low-density amorphous structure of InGaZnO4 at 5.24 grams per cubic centimetre, Ga atom (bonded to 4 O; 3.91 Å from the defect) at an O vacancy holding two H (charge +2; as one H on metal and a hydroxyl; the missing O was bonded to 2 Ga and 2 Zn; nearest metals Ga at 1.8 Å, Ga at 1.9 Å, Zn at 2.6 Å, Zn at 3.4 Å and Zn at 3.6 Å) by HSE06 on r²SCAN geometries (remark: such values missed their lab check; a learned potential made the glass; includes a lasting rearrangement of the glass) → NQCC C_Q for Ga-71 17.9 MHz